Computed values

- amorphous indium zinc oxide with an atomic In:Zn ratio of 2:1, In atom (bonded to 5 O; to 6 O without the defect; 3.78 Å from the defect) at an O vacancy (charge +2; the missing O was bonded to 3 In; nearest metals In at 2.0 Å, In at 2.0 Å, In at 2.2 Å, In at 3.4 Å and In at 3.4 Å): HSE06 on r2SCAN geometries (remark: such values missed their lab check, which had only other elements; a learned potential made the glass) indium-115 quadrupolar coupling C_Q 295 MHz
- amorphous In-Zn oxide (In:Zn = 5:1), In atom (bonded to 5 O; 2.42 Å from the defect) at an O vacancy (charge +2; the missing O was bonded to 3 In and 1 Zn; nearest metals Zn at 1.3 Å, In at 2.3 Å, In at 2.4 Å, In at 2.9 Å and Zn at 3.2 Å): LAK on r2SCAN geometries (remark: such values missed their lab check, which had only other elements; a learned potential made the glass; includes a lasting rearrangement of the glass) indium-115 quadrupolar coupling C_Q -323 MHz
- non-crystalline In–Ga–Zn oxide with [In]:[Ga]:[Zn] = 3:1:1, In atom (bonded to 5 O; 3.86 Å from the defect) at an O vacancy holding two H (charge 0; as two H on metals; the missing O was bonded to 2 In and 1 Ga; nearest metals In at 1.8 Å, Ga at 2.0 Å, In at 2.9 Å, Zn at 3.1 Å and In at 3.3 Å): DFT (r2SCAN) (remark: such values missed their lab check, which had only other elements; a learned potential made the glass; includes a lasting rearrangement of the glass) indium-115 quadrupolar coupling C_Q 312 MHz, quadrupole asymmetry parameter η 0.48
- non-crystalline In–Ga–Zn oxide with [In]:[Ga]:[Zn] = 5:1:6, In atom (bonded to 5 O at 2.00 to 2.39 Å), pristine, quenched model 7: r2SCAN with semicore states (remark: such values missed their lab check, which had only other elements; a learned potential made the glass; the sign means little, as η is near 1) indium-115 quadrupolar coupling C_Q 431 MHz
- amorphous In-Ga oxide (In:Ga = 2:1), In atom (bonded to 6 O; 2.64 Å from the defect) at interstitial H (charge -1; as a hydroxyl; nearest metals In at 2.4 Å, Ga at 2.4 Å, In at 2.6 Å, In at 2.6 Å and In at 3.1 Å): HSE06 on r2SCAN geometries (remark: such values missed their lab check, which had only other elements; a learned potential made the glass; metals trap two of the electrons, and in HSE06 such forms are almost never as stable as charge +1; includes a lasting rearrangement of the glass) indium-115 quadrupolar coupling C_Q 279 MHz
- amorphous indium zinc oxide with an atomic In:Zn ratio of 1:1, In atom (bonded to 6 O; 3.67 Å from the defect) at an O vacancy (charge +2; the missing O was bonded to 2 In and 2 Zn; nearest metals Zn at 2.1 Å, In at 2.3 Å, Zn at 2.5 Å, In at 3.0 Å and In at 3.6 Å): HSE06 on r2SCAN geometries (remark: such values missed their lab check, which had only other elements; a learned potential made the glass; includes a lasting rearrangement of the glass) indium-115 quadrupolar coupling C_Q -81 MHz
- amorphous indium zinc oxide with an atomic In:Zn ratio of 1:3, In atom (bonded to 5 O at 2.06 to 2.30 Å), pristine, quenched model 5: r2SCAN with semicore states (remark: such values missed their lab check, which had only other elements; a learned potential made the glass) indium-115 quadrupolar coupling C_Q -272 MHz
- non-crystalline In–Ga–Zn oxide with [In]:[Ga]:[Zn] = 3:2:1, In atom (bonded to 5 O at 2.12 to 2.37 Å), pristine, quenched model 6: r2SCAN with semicore states (remark: such values missed their lab check, which had only other elements; a learned potential made the glass; the sign means little, as η is near 1) indium-115 quadrupolar coupling C_Q -183 MHz
- amorphous indium gallium oxide with an atomic In:Ga ratio of 3:1, In atom (bonded to 5 O; 3.35 Å from the defect) at interstitial H (charge +1; as a hydroxyl; nearest metals In at 2.5 Å, In at 2.7 Å, In at 2.9 Å, In at 3.2 Å and In at 3.3 Å): DFT (r2SCAN) (remark: such values missed their lab check, which had only other elements; a learned potential made the glass) indium-115 quadrupolar coupling C_Q 214 MHz, quadrupole asymmetry parameter η 0.34
- amorphous InGaZnO4, In atom (bonded to 6 O; 3.82 Å from the defect) at an O vacancy (charge +2; the missing O was bonded to 2 Ga and 1 Zn; nearest metals Zn at 2.1 Å, Ga at 2.4 Å, Zn at 2.9 Å, Ga at 2.9 Å and In at 3.1 Å): DFT (r2SCAN) (remark: such values missed their lab check, which had only other elements; a learned potential made the glass) indium-115 quadrupolar coupling C_Q -155 MHz, quadrupole asymmetry parameter η 0.53
- non-crystalline In–Ga–Zn oxide with [In]:[Ga]:[Zn] = 2:3:1, In atom (bonded to 6 O; 3.88 Å from the defect) at an O vacancy (charge +2; the missing O was bonded to 2 In, 1 Ga and 1 Zn; nearest metals In at 2.3 Å, Zn at 2.3 Å, In at 2.9 Å, Ga at 2.9 Å and Ga at 3.4 Å): LAK on r2SCAN geometries (remark: such values missed their lab check, which had only other elements; a learned potential made the glass) indium-115 quadrupolar coupling C_Q -145 MHz
- amorphous indium gallium oxide with an atomic In:Ga ratio of 1:1, In atom (bonded to 5 O at 2.03 to 2.32 Å) (the lower in coupling of 2 such), pristine, quenched model 7: LAK on r2SCAN geometries (remark: such values missed their lab check, which had only other elements; a learned potential made the glass) indium-115 quadrupolar coupling C_Q -130 MHz
- amorphous In2O3, In atom (bonded to 6 O; to 5 O without the defect; 3.45 Å from the defect) at an O vacancy with one H 3.8 Å away (charge -1; as H on metal; the missing O was bonded to 3 In; the metals nearest to the vacant site are In at 1.8 Å, In at 1.9 Å, In at 2.2 Å, In at 3.5 Å and In at 3.5 Å): HSE06 on r2SCAN geometries (remark: such values missed their lab check, which had only other elements; a learned potential made the glass; it may ionize in a larger cell; metals trap two of the electrons, and in HSE06 such forms are almost never as stable as charge +1) indium-115 quadrupolar coupling C_Q -241 MHz
- non-crystalline In–Ga–Zn oxide with [In]:[Ga]:[Zn] = 1:4:1, In atom (bonded to 5 O; 2.91 Å from the defect) at interstitial H (charge -1; as a hydroxyl; nearest metals Ga at 2.5 Å, Ga at 2.5 Å, Ga at 2.7 Å, Ga at 2.9 Å and Zn at 2.9 Å): LAK on r2SCAN geometries (remark: such values missed their lab check, which had only other elements; a learned potential made the glass; metals trap two of the electrons, and in HSE06 such forms are almost never as stable as charge +1; includes a lasting rearrangement of the glass) indium-115 quadrupolar coupling C_Q -237 MHz
- non-crystalline In–Ga–Zn oxide with [In]:[Ga]:[Zn] = 2:1:3, In atom (bonded to 5 O; to 6 O without the defect; 3.34 Å from the defect) at an O vacancy (charge +2; the missing O was bonded to 3 In and 1 Ga; nearest metals In at 2.2 Å, In at 2.3 Å, In at 2.5 Å, Ga at 2.6 Å and Ga at 3.1 Å): HSE06 on r2SCAN geometries (remark: such values missed their lab check, which had only other elements; a learned potential made the glass; the sign means little, as η is near 1) indium-115 quadrupolar coupling C_Q -211 MHz
- amorphous In-Ga-Zn oxide (In:Ga:Zn = 4:1:1), In atom (bonded to 5 O; to 6 O without the defect; 3.63 Å from the defect) at an O vacancy holding one H (charge +1; as H on metal; the missing O was bonded to 3 In; nearest metals In at 2.1 Å, In at 2.2 Å, In at 2.2 Å, In at 3.0 Å and In at 3.5 Å): LAK on r2SCAN geometries (remark: such values missed their lab check, which had only other elements; a learned potential made the glass; the sign means little, as η is near 1) indium-115 quadrupolar coupling C_Q -222 MHz
- amorphous indium zinc oxide with an atomic In:Zn ratio of 1:2, In atom (bonded to 5 O; 3.40 Å from the defect) at an O vacancy (charge +2; the missing O was bonded to 2 In and 2 Zn; nearest metals Zn at 2.1 Å, Zn at 2.3 Å, In at 2.4 Å, In at 2.4 Å and Zn at 2.8 Å): LAK on r2SCAN geometries (remark: such values missed their lab check, which had only other elements; a learned potential made the glass; includes a lasting rearrangement of the glass) indium-115 quadrupolar coupling C_Q 137 MHz
- amorphous indium gallium oxide with an atomic In:Ga ratio of 1:2, In atom (with a share of the trapped electrons; neighbours O at 2.08, 2.15, 2.37 and 2.37 Å; nearest metal In at 2.86 Å; 4.79 Å from the defect) at interstitial H (charge -1; as a hydroxyl; nearest metals Ga at 2.5 Å, Ga at 2.5 Å, Ga at 2.5 Å, Ga at 2.6 Å and In at 2.8 Å): LAK on r2SCAN geometries (remark: such values missed their lab check, which had only other elements; a learned potential made the glass; metals trap two of the electrons, and in HSE06 such forms are almost never as stable as charge +1; includes a lasting rearrangement of the glass) indium-115 quadrupolar coupling C_Q -357 MHz, quadrupole asymmetry parameter η 0.39
- non-crystalline In–Ga–Zn oxide with [In]:[Ga]:[Zn] = 10:1:1, In atom (bonded to 5 O at 2.11 to 2.23 Å), pristine, quenched model 7: r2SCAN with semicore states (remark: such values missed their lab check, which had only other elements; a learned potential made the glass) indium-115 quadrupolar coupling C_Q 360 MHz
- amorphous In-Ga-Zn oxide (In:Ga:Zn = 1:2:1), In atom (bonded to 5 O at 2.06 to 2.39 Å), defect-free, quenched sample 6: r2SCAN with semicore states (remark: such values missed their lab check, which had only other elements; a learned potential made the glass) indium-115 quadrupolar coupling C_Q -342 MHz
- non-crystalline In–Ga–Zn oxide with [In]:[Ga]:[Zn] = 2:1:1, In atom (bonded to 6 O at 2.08 to 2.28 Å), pristine, quenched model 8: r2SCAN with semicore states (remark: such values missed their lab check, which had only other elements; a learned potential made the glass) indium-115 quadrupolar coupling C_Q 107 MHz